* CoCl2(10-14), reaction Co* + 2 Cl* + 2 CO(g) → Co vacancy + CoCl2(CO)2(g) at a top Co atom (originally bonded to 5 Cl), 1.49 nm² cell: rev-vdW-DF2//r2SCAN+rVV10 (remark: not checked against measurements; another spin state is close in energy) overall reaction energy per atom removed -0.21 eV
* bulk MgCl2 (R-3m), etch reaction MgCl2(s) + H2(g) → MgHCl(g) + HCl(g): r2SCAN+rVV10 overall reaction energy per atom removed 4.59 eV
* GaF<sub>3</sub> bulk (R-3c), etch reaction GaF3(s) + HNMe2(g) → GaF2(NMe2)(g) + HF(g): RPBE//r2SCAN+rVV10 (remark: only r2SCAN+rVV10 has a lab check's verdict) overall reaction energy per atom removed 1.46 eV
* (10-14) NiCl<sub>2</sub>, reaction Ni* + 2 Cl* + 2 iPrOH(g) → Ni vacancy + Ni(OiPr)2(g) + 2 HCl(g) at a top Ni atom (originally bonded to 5 Cl), cell area 1.44 nm²: r2SCAN+rVV10 (remark: this method missed its lab check on which materials etch) overall reaction energy per atom removed 4.75 eV
* fluorinated β-Ga<sub>2</sub>O<sub>3</sub> (010) surface with an F coverage of 11.6 nm⁻², reaction Ga* + 3 F* + 3 SiCl4(g) → Ga vacancy + GaCl3(g) + 3 SiFCl3(g) at a top Ga atom (originally bonded to 3 F and 2 O), cell area 1.37 nm²: HSE06-D3(BJ)//r2SCAN+rVV10 (remark: r2SCAN+rVV10 missed its lab check on which materials etch; the surface is metastable, as it has a lower form) overall reaction energy per atom removed 1.70 eV
* β-ZrF<sub>4</sub>(-111) slab, reaction Zr* + 4 F* + CO(g) → Zr vacancy + ZrF4(CO)(g) at a top Zr atom (originally bonded to 6 F), cell area 1.80 nm²: HSE06-D3(BJ)//r2SCAN+rVV10 (remark: not checked against measurements) overall reaction energy per atom removed 2.12 eV
* YF<sub>3</sub> bulk (Pnma), etch reaction YF3(s) + HNMe2(g) → YF2(NMe2)(g) + HF(g): rev-vdW-DF2//r2SCAN+rVV10 (remark: only r2SCAN+rVV10 has a lab check's verdict) overall reaction energy per atom removed 5.45 eV
* (0001) LaF<sub>3</sub>, reaction La* + 3 F* + 2 H(Me2amd)(g) → La vacancy + LaF(Me2amd)2(g) + 2 HF(g) (Me2amd = N,N'-dimethylacetamidinate) at a top La atom (originally bonded to 9 F), cell area 1.33 nm²: r2SCAN+rVV10 (remark: this method missed its lab check on which materials etch) overall reaction energy per atom removed 7.32 eV
* a-AlOF, reaction Al* + 3 F* + 2 Sn(acac)2(g) → Al vacancy + AlF(acac)2(g) + 2 SnF(acac)(g) at a top Al atom (originally bonded to 4 F and 2 O), restructured surface, 1.39 nm² supercell: RPBE//r2SCAN+rVV10 (remark: r2SCAN+rVV10 missed its lab check on which materials etch; one site of one small amorphous model) overall reaction energy per atom removed 1.39 eV
* a-Al<sub>2</sub>O<sub>3</sub> with 7.2 F/nm², reaction Al* + 3 F* + 2 Hacac(g) → Al vacancy + AlF(acac)2(g) + 2 HF(g) at a top Al atom (originally bonded to 2 O and 2 F), cell area 1.11 nm²: RPBE//r2SCAN+rVV10 (remark: r2SCAN+rVV10 missed its lab check on which materials etch; one patch of a glass that a learned potential made; the surface is metastable, as it has a lower form) overall reaction energy per atom removed 1.24 eV
* LaCl<sub>3</sub> bulk (P63/m), etch reaction LaCl3(s) + 2 Hhfac(g) → LaCl(hfac)2(g) + 2 HCl(g): HSE06-D3(BJ)//r2SCAN+rVV10 (remark: only r2SCAN+rVV10 has a lab check's verdict) overall reaction energy per atom removed 2.68 eV
* amorphous HfO2 with 6.7 F per nm², reaction Hf* + 4 F* + 3 SiBr4(g) → Hf vacancy + HfFBr3(g) + 3 SiFBr3(g) at a top Hf atom (originally bonded to 5 F and 1 O), 1.19 nm² cell: HSE06-D3(BJ)//r2SCAN+rVV10 (remark: r2SCAN+rVV10 missed its lab check on which materials etch; one patch of a glass that a learned potential made; the surface is metastable, as it has a lower form) overall reaction energy per atom removed 3.09 eV
* α-AlF<sub>3</sub>(01-12), five-coordinated site, reaction Al* + 3 F* + 3 Hacac(g) → Al vacancy + Al(acac)3(g) + 3 HF(g) at a top Al atom (originally bonded to 5 F), cell area 1.92 nm²: ωB97M-V//r2SCAN+rVV10 (remark: r2SCAN+rVV10 missed its lab check on which materials etch) overall reaction energy per atom removed 4.12 eV
* (100) HfF<sub>4</sub>, reaction Hf* + 4 F* + 4 HCl(g) → Hf vacancy + HfCl4(g) + 4 HF(g) at a top Hf atom (originally bonded to 6 F), cell area 1.52 nm²: RPBE//r2SCAN+rVV10 (remark: r2SCAN+rVV10 missed its lab check on which materials etch) overall reaction energy per atom removed 1.70 eV
* LiF bulk (Fm-3m), etch reaction LiF(s) + 2 NH3(g) → LiF(NH3)2(g): HSE06-D3(BJ)//r2SCAN+rVV10 (remark: only r2SCAN+rVV10 has a lab check's verdict) overall reaction energy per atom removed 1.47 eV
* HfF4(100), reaction Hf* + 4 F* + Hacac(g) → Hf vacancy + HfF3(acac)(g) + HF(g) at a top Hf atom (originally bonded to 6 F), 1.52 nm² cell: RPBE//r2SCAN+rVV10 (remark: r2SCAN+rVV10 missed its lab check on which materials etch) overall reaction energy per atom removed 0.85 eV
* ZnF<sub>2</sub> bulk (P42/mnm), etch reaction ZnF2(s) + Hhfac(g) → ZnF(hfac)(g) + HF(g): r2SCAN+rVV10 overall reaction energy per atom removed 2.33 eV
* (001) SnF<sub>4</sub>, reaction Sn* + 4 F* + SiCl4(g) → Sn vacancy + SnF3Cl(g) + SiFCl3(g) at a top Sn atom (originally bonded to 6 F), cell area 1.65 nm²: HSE06-D3(BJ)//r2SCAN+rVV10 (remark: r2SCAN+rVV10 missed its lab check on which materials etch) overall reaction energy per atom removed 3.11 eV
* bare r-TiO<sub>2</sub>(110) (r = rutile), reaction Ti* + 4 Hacac(g) → Ti vacancy holding 4 H + Ti(acac)4(g) at a top Ti atom (originally bonded to 5 O), cell area 1.15 nm²: RPBE//r2SCAN+rVV10 (remark: r2SCAN+rVV10 missed its lab check on which materials etch; sensitive to the slab's thickness) overall reaction energy per atom removed 0.89 eV
* ScF<sub>3</sub> (100) facet at its site of sixfold coordination, reaction Sc* + 3 F* + HCl(g) → Sc vacancy + ScF2Cl(g) + HF(g) at a top Sc atom (originally bonded to 6 F), cell area 1.62 nm²: HSE06-D3(BJ)//r2SCAN+rVV10 (remark: r2SCAN+rVV10 missed its lab check on which materials etch; includes a rearrangement of the surface; the vacancy's form may be peculiar to r2SCAN+rVV10) overall reaction energy per atom removed 5.13 eV
* F-terminated m-HfO<sub>2</sub>(-111) (18.3 F nm⁻²), reaction Hf* + 4 F* + 2 HBr(g) → Hf vacancy + HfF2Br2(g) + 2 HF(g) at a top Hf atom (originally bonded to already come out onto the surface, 6.3 Å from its site, and has 6 F), restructured surface, 1.31 nm² supercell: r2SCAN+rVV10 (remark: this method missed its lab check on which materials etch; the surface has many rebuilt forms, and lower ones may exist; the surface is metastable, as it has a lower form) overall reaction energy per atom removed 3.21 eV
* (110) MgF<sub>2</sub>, reaction Mg* + 2 F* + 2 CH4(g) → Mg vacancy + Mg(CH3)2(g) + 2 HF(g) at a top Mg atom (originally bonded to 5 F), cell area 1.58 nm²: r2SCAN+rVV10 (remark: this method missed its lab check on which materials etch) overall reaction energy per atom removed 10.48 eV
* bare bixbyite In2O3(111), reaction In* + 3 Htfac(g) → In vacancy holding 3 H + In(tfac)3(g) (tfac = trifluoroacetylacetonate) at a top In atom (originally bonded to 5 O), 1.78 nm² cell: rev-vdW-DF2//r2SCAN+rVV10 (remark: r2SCAN+rVV10 missed its lab check on which materials etch) overall reaction energy per atom removed -0.88 eV
* (110) NiF<sub>2</sub>, reaction Ni* + 2 F* + 2 Sn(acac)2(g) → Ni vacancy + Ni(acac)2(g) + 2 SnF(acac)(g) at a top Ni atom (originally bonded to 5 F), cell area 1.20 nm²: RPBE//r2SCAN+rVV10 (remark: r2SCAN+rVV10 missed its lab check on which materials etch; another spin state is close in energy) overall reaction energy per atom removed 0.16 eV
* (01-12) InF<sub>3</sub>, reaction In* + 3 F* + Hacac(g) → In vacancy + InF2(acac)(g) + HF(g) at a top In atom (originally bonded to 6 F), cell area 1.17 nm²: HSE06-D3(BJ)//r2SCAN+rVV10 (remark: r2SCAN+rVV10 missed its lab check on which materials etch) overall reaction energy per atom removed 3.91 eV
* F-terminated wurtzite ZnO(10-10) with 11.9 F/nm², reaction Zn* + 2 F* + CH3COOH(g) → Zn vacancy + ZnF(CH3COO)(g) + HF(g) at a top Zn atom (originally bonded to 4 F and 1 O), cell area 1.34 nm²: HSE06-D3(BJ)//r2SCAN+rVV10 (remark: r2SCAN+rVV10 missed its lab check on which materials etch; the surface is metastable, as it has a lower form) overall reaction energy per atom removed 2.37 eV
* (111) CdF<sub>2</sub>, reaction Cd* + 2 F* + Hhfac(g) → Cd vacancy + CdF(hfac)(g) + HF(g) at a top Cd atom (originally bonded to 7 F), cell area 1.50 nm²: RPBE//r2SCAN+rVV10 (remark: r2SCAN+rVV10 missed its lab check on which materials etch) overall reaction energy per atom removed 2.21 eV
* (100)-oriented δ-ZnCl<sub>2</sub> surface, reaction Zn* + 2 Cl* + N2H4(g) → Zn vacancy + ZnCl2(N2H4)(g) at a top Zn atom (originally bonded to 4 Cl), cell area 1.82 nm²: ωB97M-V//r2SCAN+rVV10 (remark: not checked against measurements) overall reaction energy per atom removed 1.51 eV